BiSbS3 [Pmn21] | SevenNet-0+D3(BJ) (machine-learned potential) (remark: without LO-TO splitting) | highest optical phonon frequency at Γ 282 cm^-1
AgPbTeF [P4/nmm], under 6 GPa | r2SCAN meta-GGA (remark: without LO-TO splitting) | highest optical phonon frequency at Γ 258 cm^-1
AcSCl [F-43m], (111) biaxial strain, ε = +0.5% | DFT (PBEsol) (remark: without LO-TO splitting) | highest optical phonon frequency at Γ 222 cm^-1
Ga3Al2Bi3Sb2 [C2], +0.8% biaxial strain in the (001) plane | SevenNet-l3i5 (machine-learned potential) (remark: without LO-TO splitting) | highest optical phonon frequency at Γ 226 cm^-1
ZrTa2Mo [P4/mmm] | EAM (force field) (remark: doubtful: it relaxed to a cell whose proportions differ from the given one's by over 8%; without LO-TO splitting) | highest optical phonon frequency at Γ 200 cm^-1
Bi4Sb2S3 [P-3m1], (0001) biaxial strain, ε = +0.75% | PET-OMat-S+D3(BJ) (machine-learned potential) (remark: without LO-TO splitting) | highest optical phonon frequency at Γ 206 cm^-1
tetragonal yttrium oxyfluoride, under +4.5% shear between [110] and [001] | DFT (PBEsol) (remark: without LO-TO splitting) | highest optical phonon frequency at Γ 541 cm^-1
SnGeSi6 [Pm], under +2.25% shear between [100] and [001] | GFN1-xTB (tight binding) (remark: without LO-TO splitting) | highest optical phonon frequency at Γ 468 cm^-1